According to DFT (r2SCAN), BaNi2Ga5 in Immm has an E$_{form}$ of -0.45 eV per atom.
According to r2SCAN+U, Cs$_{2}$Cu$_{3}$NiF$_{10}$ in P-1, triclinic has a calculated direct band gap of 2.71 eV.
At the DFT (r2SCAN) level, Nd$_{10}$In$_{3}$Te$_{3}$ in P-62m, hexagonal shows a bulk modulus B$_{0}$ of 55 GPa.
According to hybrid DFT (HSE06), ScSbS$_{4}$ in P-1, triclinic has a calculated direct band gap of 2.15 eV and a calculated E$_{gap}$ with SO coupling of 2.15 eV.
At the DFT (r2SCAN) level, monticellite (CaMgSiO$_{4}$) shows a bulk modulus B$_{0}$ of 111 GPa. Experiment gives it a bulk modulus of 113 GPa (monticellite, 300 K).
At the DFT (r2SCAN) level, Zr$_{2}$RuAl$_{3}$ in P6$_{3}$/mmc, hexagonal shows a bulk modulus B$_{0}$ of 145 GPa.
According to r2SCAN+U, Er$_{2}$Cu(SO$_{4}$)$_{2}$(TeO$_{3}$)$_{2}$ in P-1, triclinic has a shear elastic modulus of 38 GPa and a Young's modulus of 94 GPa.
At the hybrid DFT (HSE06) level, AgTiF$_{6}$ in P-1, triclinic shows a calculated band gap of 2.95 eV.